{"compound": "H_i in a-In-Zn-O (In:Zn = 2:1)", "system": "sample-averaged value", "method": "r²SCAN + transition-state theory", "remark": "a learned potential made the glass; the activation energy is too high, to judge by measurements", "log10 of the defect's diffusivity in cm²/s (at 100 °C, Fermi level at the conduction band minimum, with trapping at charge -1)": -18.0, "log10 of the defect's diffusivity in cm²/s (at 200 °C, Fermi level at the conduction band minimum, with trapping at charge -1)": -14.5, "log10 of the defect's diffusivity in cm²/s (at 300 °C, Fermi level at the conduction band minimum, with trapping at charge -1)": -12.2, "log10 of the defect's diffusivity in cm²/s (at 400 °C, Fermi level at the conduction band minimum, with trapping at charge -1)": -10.6}
{"compound": "H_i in a-In-Zn-O (In:Zn = 1:2)", "system": "sample-averaged value", "method": "HISS + transition-state theory with r²SCAN prefactors", "remark": "a learned potential made the glass; the activation energy is too high, to judge by measurements", "log10 of the defect's diffusivity in cm²/s (charge +1, at 100 °C)": -17.9, "log10 of the defect's diffusivity in cm²/s (charge +1, at 200 °C)": -14.3, "log10 of the defect's diffusivity in cm²/s (charge +1, at 300 °C)": -11.9, "log10 of the defect's diffusivity in cm²/s (charge +1, at 400 °C)": -10.3}
{"compound": "interstitial H in amorphous In2O3 (in cells of 150 atoms)", "system": "sample-averaged value", "method": "HSE06 (relaxed in HSE06) + transition-state theory with r²SCAN prefactors", "remark": "a learned potential made the glass; the activation energy is too high, to judge by measurements on In-Ga-Zn oxides", "log10 of the defect's diffusivity in cm²/s (at 100 °C, Fermi level at the conduction band minimum, with trapping at charge -1)": -18.3, "log10 of the defect's diffusivity in cm²/s (at 200 °C, Fermi level at the conduction band minimum, with trapping at charge -1)": -14.7, "log10 of the defect's diffusivity in cm²/s (at 300 °C, Fermi level at the conduction band minimum, with trapping at charge -1)": -12.3, "log10 of the defect's diffusivity in cm²/s (at 400 °C, Fermi level at the conduction band minimum, with trapping at charge -1)": -10.7}
{"compound": "hydrogen interstitial defect in amorphous In-Ga-Zn oxide of metal composition In:Ga:Zn = 1:3:2", "system": "independent structural model 3 with 168 atoms", "method": "HSE06 + transition-state theory with r²SCAN prefactors", "remark": "a learned potential made the glass; the activation energy is too high, to judge by measurements", "log10 of the defect's diffusivity in cm²/s (charge +1, at 100 °C)": -23.0, "log10 of the defect's diffusivity in cm²/s (charge +1, at 200 °C)": -18.7, "log10 of the defect's diffusivity in cm²/s (charge +1, at 300 °C)": -15.8, "log10 of the defect's diffusivity in cm²/s (charge +1, at 400 °C)": -13.7}
{"compound": "O-site vacancy in 3:1 In:Ga amorphous oxide (cation atomic ratio)", "system": "independent structural model 8 with 180 atoms", "method": "r²SCAN + transition-state theory", "remark": "a learned potential made the glass; not checked against measurements; corrected for the glass's own relaxation", "log10 of the defect's diffusivity in cm²/s (charge +2, at 100 °C)": -17.6, "log10 of the defect's diffusivity in cm²/s (charge +2, at 200 °C)": -14.0, "log10 of the defect's diffusivity in cm²/s (charge +2, at 300 °C)": -11.6, "log10 of the defect's diffusivity in cm²/s (charge +2, at 400 °C)": -10.0}
{"compound": "H_i in a-In-Ga-O (In:Ga = 1:2)", "system": "independent structural model 7 with 180 atoms", "method": "DD-PBE0 + transition-state theory with r²SCAN prefactors", "remark": "a learned potential made the glass; the activation energy is too high, to judge by measurements", "log10 of the defect's diffusivity in cm²/s (charge +1, at 100 °C)": -19.7, "log10 of the defect's diffusivity in cm²/s (charge +1, at 200 °C)": -16.0}
{"compound": "hydrogen interstitial defect in amorphous In-Ga-Mg oxide of metal composition In:Ga:Mg = 1:1:1", "system": "independent structural model 6 with 154 atoms", "method": "DD-PBE0 + transition-state theory with r²SCAN prefactors", "remark": "a learned potential made the glass; the activation energy is too high, to judge by measurements on In-Ga-Zn oxides", "log10 of the defect's diffusivity in cm²/s (at 100 °C, Fermi level at the conduction band minimum, with trapping at charge -1)": -32.7, "log10 of the defect's diffusivity in cm²/s (at 200 °C, Fermi level at the conduction band minimum, with trapping at charge -1)": -25.9, "log10 of the defect's diffusivity in cm²/s (at 300 °C, Fermi level at the conduction band minimum, with trapping at charge -1)": -21.5, "log10 of the defect's diffusivity in cm²/s (at 400 °C, Fermi level at the conduction band minimum, with trapping at charge -1)": -18.4}
{"compound": "V_O in a-In-Ga-Zn-O (In:Ga:Zn = 1:2:1)", "system": "independent structural model 3 with 171 atoms", "method": "HSE06 + transition-state theory with r²SCAN prefactors", "remark": "a learned potential made the glass; not checked against measurements; corrected for the glass's own relaxation", "log10 of the defect's diffusivity in cm²/s (at 100 °C, Fermi level at the conduction band minimum, with trapping at charge 0)": -22.3}
{"compound": "hydrogen interstitial defect in amorphous In-Ga-Zn oxide of metal composition In:Ga:Zn = 2:1:1", "system": "independent structural model 7 with 171 atoms", "method": "HISS + transition-state theory with r²SCAN prefactors", "remark": "a learned potential made the glass; the activation energy is too high, to judge by measurements", "log10 of the defect's diffusivity in cm²/s (charge +1, at 100 °C)": -15.6, "log10 of the defect's diffusivity in cm²/s (charge +1, at 200 °C)": -12.7, "log10 of the defect's diffusivity in cm²/s (charge +1, at 300 °C)": -10.8, "log10 of the defect's diffusivity in cm²/s (charge +1, at 400 °C)": -9.4}
{"compound": "hydrogen interstitial defect in amorphous In-Ga-Zn oxide of metal composition In:Ga:Zn = 2:1:3", "system": "sample-averaged value", "method": "HISS + transition-state theory with r²SCAN prefactors", "remark": "a learned potential made the glass; the activation energy is too high, to judge by measurements", "log10 of the defect's diffusivity in cm²/s (at 100 °C, Fermi level at the conduction band minimum, with trapping at charge -1)": -19.8, "log10 of the defect's diffusivity in cm²/s (at 200 °C, Fermi level at the conduction band minimum, with trapping at charge -1)": -15.8}
{"compound": "O-site vacancy in 5:1 Ga:Zn amorphous oxide (cation atomic ratio)", "system": "independent structural model 5 with 174 atoms", "method": "HSE06 + transition-state theory with r²SCAN prefactors", "remark": "a learned potential made the glass; not checked against measurements; corrected for the glass's own relaxation", "log10 of the defect's diffusivity in cm²/s (at 100 °C, Fermi level at the conduction band minimum, with trapping at charge 0)": -30.8, "log10 of the defect's diffusivity in cm²/s (at 200 °C, Fermi level at the conduction band minimum, with trapping at charge 0)": -24.4, "log10 of the defect's diffusivity in cm²/s (at 300 °C, Fermi level at the conduction band minimum, with trapping at charge 0)": -20.2, "log10 of the defect's diffusivity in cm²/s (at 400 °C, Fermi level at the conduction band minimum, with trapping at charge 0)": -17.3}
{"compound": "interstitial H in amorphous InGaZnO4 (cooled at 3 K/ps)", "system": "168-atom sample no. 2", "method": "HSE06 (relaxed in HSE06) + transition-state theory with r²SCAN prefactors", "remark": "a learned potential made the glass; the activation energy is too high, to judge by measurements", "log10 of the defect's diffusivity in cm²/s (charge +1, at 100 °C)": -17.9, "log10 of the defect's diffusivity in cm²/s (charge +1, at 200 °C)": -14.4}
{"compound": "H_i in a-In-Mg-O (In:Mg = 5:1)", "system": "independent structural model 6 with 145 atoms", "method": "HISS + transition-state theory with r²SCAN prefactors", "remark": "a learned potential made the glass; the activation energy is too high, to judge by measurements on In-Ga-Zn oxides", "log10 of the defect's diffusivity in cm²/s (charge +1, at 100 °C)": -21.5, "log10 of the defect's diffusivity in cm²/s (charge +1, at 200 °C)": -17.3, "log10 of the defect's diffusivity in cm²/s (charge +1, at 300 °C)": -14.5, "log10 of the defect's diffusivity in cm²/s (charge +1, at 400 °C)": -12.6}
{"compound": "amorphous Ga2O3 containing an H_i defect", "system": "independent structural model 4 with 180 atoms", "method": "HISS + transition-state theory with r²SCAN prefactors", "remark": "a learned potential made the glass; the activation energy is too high, to judge by measurements", "log10 of the defect's diffusivity in cm²/s (at 100 °C, Fermi level at the conduction band minimum, with trapping at charge -1)": -30.5, "log10 of the defect's diffusivity in cm²/s (at 200 °C, Fermi level at the conduction band minimum, with trapping at charge -1)": -24.3, "log10 of the defect's diffusivity in cm²/s (at 300 °C, Fermi level at the conduction band minimum, with trapping at charge -1)": -20.2, "log10 of the defect's diffusivity in cm²/s (at 400 °C, Fermi level at the conduction band minimum, with trapping at charge -1)": -17.3}
{"compound": "hydrogen interstitial defect in amorphous In-W-Zn oxide of metal composition In:W:Zn = 3:1:2", "system": "independent structural model 4 with 155 atoms", "method": "HSE06 (relaxed in HSE06) + transition-state theory with r²SCAN prefactors", "remark": "a learned potential made the glass; the activation energy is too high, to judge by measurements on In-Ga-Zn oxides", "log10 of the defect's diffusivity in cm²/s (at 100 °C, Fermi level at the conduction band minimum, with trapping at charge -1)": -22.1, "log10 of the defect's diffusivity in cm²/s (at 200 °C, Fermi level at the conduction band minimum, with trapping at charge -1)": -17.9, "log10 of the defect's diffusivity in cm²/s (at 300 °C, Fermi level at the conduction band minimum, with trapping at charge -1)": -15.2, "log10 of the defect's diffusivity in cm²/s (at 400 °C, Fermi level at the conduction band minimum, with trapping at charge -1)": -13.3}
{"compound": "hydrogen interstitial defect in amorphous In-Sn-Zn oxide of metal composition In:Sn:Zn = 4:1:1", "system": "independent structural model 4 with 150 atoms", "method": "HSE06 (relaxed in HSE06) + transition-state theory with r²SCAN prefactors", "remark": "a learned potential made the glass; the activation energy is too high, to judge by measurements on In-Ga-Zn oxides", "log10 of the defect's diffusivity in cm²/s (charge +1, at 100 °C)": -17.2, "log10 of the defect's diffusivity in cm²/s (charge +1, at 200 °C)": -13.8, "log10 of the defect's diffusivity in cm²/s (charge +1, at 300 °C)": -11.6, "log10 of the defect's diffusivity in cm²/s (charge +1, at 400 °C)": -10.1}